DFT results

We ran LAK on the (010) facet of Sn₆S₂SeTe₃ in C2/m, #12 (6.4 Å film) and found that its calculated Eg is 0.00 eV.

When the Zr-Au-Ga compound ZrAuGa in Pnma, #62 is calculated with SevenNet-0 (machine-learned potential) (remark: doubtful: it relaxed to a cell whose proportions differ from the given one's by over 8%), the cell volume per atom is 18.6 Å³ per atom.

We ran SevenNet-l3i5 (machine-learned potential) on K2CaSn2S4 in C2/m and found that its formation energy from the elements is -1.10 eV/atom.

When the (010) surface of SrRh2B2 in Fddd (4.7 Å film) is calculated with hybrid DFT (HSE06) (remark: doubtful), the average DOS within approximately ±0.2 eV of the Fermi level is 0.425 states/eV per atom.